Computed values

formula & space group & case & method & remark & result & experiment \\
\hline
gaseous TiOF & - & name: fluorooxotitanium & ωB97M-V//ωB97X-D3(BJ) & - & ΔE_relax (cation, neutral geometry → cation geometry) -0.74 eV & - \\
Au & Fm-3m & ISF lying in the (111) plane, biaxially stretched by 2% in the plane & LDA on r²SCAN geometries & not checked against measurements & planar fault energy 78.3 mJ/m² & - \\
Mo(110) with one threefold-site O atom per two top-layer Mo atoms (2×1 periodicity) & - & O atom (bonded to C and Si, and to Mo of the surface) of intact adsorbed SiMe3(OMe), θ = 0.89 nm⁻² & RPBE ΔSCF on r²SCAN+rVV10 geometries & its lab check passed, but had no case like this; at best metastable, as a reacted form is lower & O 1s core-electron binding energy (CEBE) from EF on a scale anchored to one measured line 532.54 eV & - \\
Cu(110) + 1.4 Cl/nm² (adsorbed on the bare surface) & - & removal of one surface atom as Cu(g), surface area of 0.72 nm² per cell & rev-vdW-DF2//r²SCAN+rVV10 & not checked against measurements; an upper bound & ΔE_removal at the most favorable site found, with any ligands drawn from the surface 3.93 eV & - \\
an O vacancy near the interface of amorphous HfO2 on amorphous In3GaZn2O8 & - & 6.6 Å into the amorphous In3GaZn2O8 from interface 2, at a site bonded to 1 Ga + 1 In + 1 Zn & HSE06 & one site in one model; the defect moves or rebonds away from this site; this method missed its lab check & Fermi-contact term A_iso for Ga-69, atom of highest spin density, q = +1 1370.9 MHz & - \\
Pd2Si & P-62m & suspended (11-20)-oriented film, 0.65 nm in thickness,, thickness: 10 atomic layers, non-equivalent faces, top termination: Pd, cut 0.44 Å above the next Pd layer, T = 300 K, J ∥ [1-100] & r²SCAN & not checked against measurements & width-normalized ballistic conductance 3.61 G₀/nm; area-normalized ballistic conductance 0.431 ×10¹⁵ S/m²; Sharvin conductance per unit area relative to the bulk value 1.23; electrical conductivity normalized to the bulk value for the same constant relaxation time 0.785 & - \\
β′-AgZn & Pm-3m & - & PBEsol & - & lattice constant a 3.1175 Å & a = 3.162 Å (CsCl type (B2)) \\
polar o-ZrO2 co-doped on the cation sublattice with Ca (3.12%) and Nb (6.25%) & - & zero pressure, one Zr29Nb2CaO64 SQS & PBEsol & - & mean static dielectric constant at fixed strain 27.3; static k value along the long a-axis at fixed strain 23.5; static dielectric constant along b at fixed strain 30.2; ε33^S (static, polar axis c) 28.1 & - \\
Al_i in amorphous SiO2 & - & net charge 0, mean of per-cell minimum-energy sites & r²SCAN & a learned potential made the glass & Bader charge on the Al atom 2.48 e; total magnetisation 1 μ_B & - \\
gas-phase reaction [GaH2(SMe)]2 → 2 GaH2(SMe) & - & - & CCSD(T)//PBE0-D3(BJ) & not checked against measurements & heat of dissociation at 298 K 146.4 kJ mol⁻¹ & - \\
Si(100)-(2×1):H with one H per dimer atom & - & H2 adsorbed, A = 1.18 nm² per cell & r²SCAN+rVV10 & - & min. d(H···H) between adsorbate and surface 2.64 Å & - \\
isolated system of one neutral lutetium atom and one neutral iridium atom & - & lowest state found, impact parameter b = 0, vs. Ecm & scalar-relativistic ωB97M-V & not checked against measurements & distance of closest approach at 300 eV 0.977 Å; distance of closest approach at 1000 eV 0.757 Å; distance of closest approach at 3000 eV 0.577 Å & - \\
wurtzite Al0.75Sc0.25N with 2.08% Zn and 2.08% Zr on the cation sublattice & - & zero pressure, one Al34Sc12ZrZnN48 SQS & r²SCAN+rVV10 & this method missed its lab check & electromechanical coupling coefficient k_t² 15.6 % & - \\
AlCl4* dissociation to AlCl3* + Cl* on the CoAl(110) surface exposing both Al and Co & - & - & rev-vdW-DF2 & this method puts whole depositions too far uphill; a bond is so stretched that an adsorbate may be little more than its pieces & reaction energy E_rxn, non-interacting separate adsorbates 0.06 eV & - \\
unpassivated β-Si3N4(0001) & - & reaction HfCl3* → HfCl2* + Cl* (further dissociation; following HfCl4 → HfCl3* + Cl*; the grafted Hf is bonded to three N of the surface), A = 1.50 nm² per surface cell & r²SCAN+rVV10 & - & QTAIM (Bader) charge of the reacting Si atom at the transition state 3.15 e; QTAIM (Bader) charge of the reacting N atom at the transition state -2.39 e; QTAIM (Bader) charge of the reacting Hf atom at the transition state 2.42 e; QTAIM (Bader) charge of the reacting Cl atom at the transition state -0.77 e & - \\
elementary step HF* → F* + H* on O/Ru(0001) (O precoverage 9.8 nm⁻²) & - & in-plane cell area 1.02 nm² & r²SCAN+rVV10//rev-vdW-DF2 & the same calculation in rev-vdW-DF2 missed its lab check on clean surfaces' barriers & forward activation barrier from the adsorbed reactant 1.01 eV; reverse reaction barrier with respect to separately adsorbed products 0.80 eV; TS energy vs. gas-phase reactant 0.32 eV & - \\
a-SiO2 (4.1 OH/nm²) & - & reaction [C5H13O2Si]* + Ru(chd)(CO)3 → [C5H13O2Si]Ru(chd)(CO)2* + CO (Ru(chd)(CO)3 = tricarbonyl(1,3-cyclohexadiene)ruthenium) at a full inhibitor layer of trimethoxy(propyl)silane (bound by Si(nPr)(OMe)3 + H* → SiC5H13O2* + CH4O; 2.8 per nm²), A = 1.45 nm² per cell & HSE06-D3(BJ)//r²SCAN+rVV10 & not checked against measurements; one patch of a glass that a learned potential made; the slab has a lower form & ΔEr for forming the adsorbed products from the non-interacting reactants 1.11 eV; reaction energy between isolated reactants and isolated products 1.23 eV & - \\
unimolecular decomposition of the free PtCl2 cation to Cl + PtCl⁺ & - & - & ωB97M-V//ωB97X-D3(BJ) & not checked against measurements & ΔE_diss(0 K) 2.34 eV & - \\
single Fe atom on freestanding InSe monolayer with one Se vacancy in the top Se layer & - & - & RPBE on r²SCAN+rVV10 geometries & not checked against measurements; leaving the opening costs more & through-layer migration barrier for an atom landing on the upper face, relative to its landing site 0.96 eV; penetration barrier from below, relative to the landing site 0.61 eV; energy barrier for passing through the monolayer from its lowest-energy site 2.01 eV & - \\
amorphous mixed oxide of indium, gallium and zinc in the atomic proportions 4:2:3 & - & O atom (bonded to 2 In and 1 Zn; 3.92 Å from the defect) at an O vacancy holding two H (charge +2; as one H on metal and a hydroxyl; the missing O was bonded to 1 In, 1 Ga and 2 Zn; nearest metals Ga at 1.8 Å, Zn at 2.1 Å, In at 2.5 Å, Zn at 2.9 Å and Zn at 3.5 Å) & LAK on r²SCAN geometries & such values missed their lab check; a learned potential made the glass & C_Q(¹⁷O) 5.05 MHz & - \\
amorphous InGaZnO4 with a low mass density of 5.24 g cm⁻³ & - & Zn atom (bonded to 4 O at 1.91 to 2.07 Å), no defects, quench #6 & r²SCAN & such values missed their lab check; a learned potential made the glass & C_Q(⁶⁷Zn) 35.0 MHz; quadrupolar asymmetry parameter ηQ 0.17 & - \\
the transition state of the gas-phase addition MoO2I2 + H2 → Mo(OH)2I2 & - & singlet path & ωB97X-D3(BJ) & - & abs(ν_imag) 2090 cm^-1; length of the additional Mo-H bond between the two reactants 2.39 Å; MBO(Mo–H) for the additional bond between reactants 1 and 2 0.19; q_Hirshfeld (first reactant fragment) -0.10 e & - \\
H3PO4 attack on a GeH2(OH)-SGeH3 cluster representing GeS2 with Ge–S bond rupture in aqueous medium & - & direct mechanism with no adduct intermediate, 3 additional explicit waters, etchant concentration 1 mol/L & PBE0-D3(BJ)/SMD//B3LYP-D4 & this method missed its lab check & Gibbs free energy of the reactant complex relative to the separated reactants at 25 °C 11.8 kJ mol⁻¹; G_rel of the TS (Ge–O formation + Ge–S scission + 2 H transfers, 25 °C, zero at isolated reactants) 76.6 kJ mol⁻¹; product-complex free energy at 25 °C, referenced to the free reactants 36.0 kJ mol⁻¹ & - \\
gaseous AlH2(tBu) & - & name: (tert-butyl)dihydridoaluminium & r²SCAN-D4//ωB97X-D3(BJ) & this method's mean absolute error is over its lab check's limit & vertical ionization energy 8.67 eV & - \\
scandium-doped wurtzite GaN (16.7% of cation sites) & - & (0001) film, +2% biaxial strain, one Ga40Sc8N48 SQS, single-domain & r²SCAN+rVV10 & - & clamped-ion piezoelectric stress constant e33 -0.79 C m⁻²; internal-strain term of e33 2.47 C m⁻²; clamped-ion C33 381 GPa & - \\
gas-phase reaction MoF6 + Si(NH2)(OSiH3)3 → Mo(NHSi(OSiH3)3)F5 + HF & - & second reactant: a molecular model of an amino group on oxide; surface modeled: silicon oxynitride & transition-state theory with Eckart tunneling on r²SCAN-D4//ωB97X-D3(BJ) & not checked against measurements & log₁₀ of the rate coefficient in cm³ molecule⁻¹ s⁻¹ at 100 °C in the high-pressure limit -25.6; log₁₀ of the rate coefficient in cm³ molecule⁻¹ s⁻¹ at 200 °C in the high-pressure limit -23.7; log₁₀ of the rate coefficient in cm³ molecule⁻¹ s⁻¹ at 300 °C in the high-pressure limit -22.5; log₁₀ of the rate coefficient in cm³ molecule⁻¹ s⁻¹ at 400 °C in the high-pressure limit -21.6 & - \\
amorphous gallium zinc oxide with an atomic Ga:Zn ratio of 2:1 & - & O atom (bonded to 3 Ga; 2.84 Å from the defect) at an O vacancy holding two H (charge +2; as one H on metal and a hydroxyl; the missing O was bonded to 3 Ga; nearest metals Ga at 1.6 Å, Ga at 2.0 Å, Ga at 2.7 Å, Ga at 3.4 Å and Ga at 3.4 Å) & r²SCAN & such values missed their lab check; a learned potential made the glass; includes a lasting rearrangement of the glass; the sign means little, as η is near 1 & C_Q(¹⁷O) 4.66 MHz; quadrupolar asymmetry parameter ηQ 0.91 & - \\
gaseous Pd(allyl)H⁺ & - & rearranged, cation of: (allyl)hydridopalladium & ωB97M-V//ωB97X-D3(BJ) & - & spin multiplicity of the ground state 2 & - \\
polar orthorhombic (Pca21) ZrO2 with In on 3.12% of the cation sites and Ta on 3.12% of the cation sites & - & stress-free, one quasi-random Zr30InTaO64 cell, uniform polarization reversal with the polar and spacer layers swapping roles & PBEsol & the same calculation in r2SCAN+rVV10 missed its lab check; another path to the same state is lower; real films switch at far lower fields & intrinsic coercive field for forward switching, from the steepest slope of the energy path 14.4 MV/cm; intrinsic coercive field from the maximum slope of the switching path, backward 14.3 MV/cm & - \\
fragmentation of adsorbed SiHCH3 into CH3 and SiH adspecies on Si-terminated NiSi2(111) & - & - & harmonic transition-state theory on rev-vdW-DF2 & this method missed its lab check on barriers & log10 of the forward rate constant in s⁻¹ at 200 °C -1.0; log10 of the forward rate constant in s⁻¹ at 300 °C 1.4; log10 of the forward rate constant in s⁻¹ at 400 °C 3.0; log10 of the reverse reaction rate per site in s⁻¹ at unit coverages and 300 °C -0.6 & - \\
gaseous (CF3)2CHOH⁺ & - & doublet, cation of: hexafluoroisopropanol & ωB97X-D3(BJ) & - & Hirshfeld spin on the OH unit 0.24; Hirshfeld spin on the CH unit 0.22; lowest Hirshfeld spin population on one C atom that bears no H 0.02; highest Hirshfeld spin population on one C atom that bears no H 0.25; lowest Hirshfeld spin population among the fluorine atoms 0.00; highest F Hirshfeld spin population 0.08 & - \\
unsupported (10-10) slab of corundum-type α-Al2O3 (space group R-3c) containing 8 cation layers & - & indexed with a = 4.8 Å, b = 4.8 Å, c = 13.0 Å, no adsorbates & r²SCAN+rVV10 & this method missed its lab check & interlayer relaxation between cation layers 1 and 2 relative to the bulk (numbered from the surface, averaged over both faces) -0.1 %; interlayer relaxation between cation layers 2 and 3 relative to the bulk (numbered from the surface, averaged over both faces) 7.7 %; interlayer relaxation between cation layers 3 and 4 relative to the bulk (numbered from the surface, averaged over both faces) -4.5 %; interlayer relaxation between cation layers 4 and 5 relative to the bulk (numbered from the surface, averaged over both faces) 5.0 % & - \\